Calculated properties

V-doped 2H-MoS2 (P63/mmc) with 3.12% of Mo sites substituted (5.8×10²⁰ cm⁻³), bulk layered crystal, periodic array of neutral dopants, at the undoped r2SCAN+rVV10 lattice, no spin-orbit coupling / r2SCAN on r2SCAN+rVV10 geometries (remark: not checked against measurements) / dopant scattering strength for holes 0.48 eV from the band edge at scattering vector 0.57 Å⁻¹, as rms matrix element times cell volume: 87 eV Å³
GaSb (F-43m) with Si on 3.12% of the Sb sites (5.5×10²⁰ cm⁻³), periodic array of neutral dopants, at the undoped r2SCAN+rVV10 lattice, no spin-orbit coupling / TASK on r2SCAN geometries (remark: not checked against measurements) / dopant scattering strength for holes 0.30 eV from the band edge at scattering vector 0.52 Å⁻¹, as rms matrix element times cell volume: 27 eV Å³
C-substituted AlSb (F-43m, Sb-site dopant fraction 6.25%, dopant concentration 1.1×10²¹ cm⁻³), periodic array of neutral dopants, at the undoped r2SCAN+rVV10 lattice, no spin-orbit coupling / TASK on r2SCAN geometries (remark: not checked against measurements) / dopant scattering strength for holes 0.22 eV from the band edge at scattering vector 0.72 Å⁻¹, as rms matrix element times cell volume: 140 eV Å³
4H-SiC (space group P6₃mc) in which Cd replaces 2.78% of the C atoms (1.3×10²¹ cm⁻³), periodic array of neutral dopants, site beside 4 Si (hexagonal), at the undoped r2SCAN lattice, site symmetry 3m, no spin-orbit coupling / r2SCAN (remark: not checked against measurements; another form is close in energy, and other methods may prefer it) / dopant scattering strength for holes 0.27 eV from the band edge at scattering vector 0.79 Å⁻¹, as rms matrix element times cell volume: 68 eV Å³
C-substituted cubic BN (F-43m) ([C] = 1.3×10²¹ cm⁻³, 1.56% of N sites), periodic array of neutral dopants, at the undoped r2SCAN lattice, site symmetry 3m, no spin-orbit coupling / HSE06 on r2SCAN geometries (remark: not checked against measurements; another form is close in energy, and other methods may prefer it) / dopant scattering strength for holes 0.30 eV from the band edge at scattering vector 0.75 Å⁻¹, as rms matrix element times cell volume: 17 eV Å³
Cd-substituted GaSb (F-43m, Ga-site dopant fraction 6.25%, dopant concentration 1.1×10²¹ cm⁻³), periodic array of neutral dopants, at the undoped r2SCAN+rVV10 lattice, no spin-orbit coupling / LAK on r2SCAN geometries (remark: not checked against measurements) / dopant scattering strength for holes 0.32 eV from the band edge at scattering vector 0.73 Å⁻¹, as rms matrix element times cell volume: 110 eV Å³
Ge-substituted BAs (F-43m, 1.56% Ge occupancy on the As site, 5.7×10²⁰ cm⁻³), periodic array of neutral dopants, at the undoped r2SCAN lattice, no spin-orbit coupling / HSE06 on r2SCAN geometries (remark: not checked against measurements) / dopant scattering strength for holes 0.35 eV from the band edge at scattering vector 0.57 Å⁻¹, as rms matrix element times cell volume: 34 eV Å³